Computed values

When the Mg-B pair (Mg_Al–B_Al) in wurtzite AlN (charge +1, spin 1, about Cs symmetry, nucleus: N with 3 Al at 1.91 Å and 1 Mg at 2.35 Å, 5.21 Å from the atom with the most spin) is calculated with r2SCAN on HSE06 geometries, the e²Qq/h (¹⁴N) is 4.62 MHz and the Voronoi spin population of the atom is 0.580 electrons.